Simulation summary

crystal & space group & system & functional & DOS within ~0.2 eV of E$_{F}$ [states/eV per atom] \\
\hline
Ge3 Mo4 Sn1 & Amm2 & at 1 GPa & LDA & 0.795 \\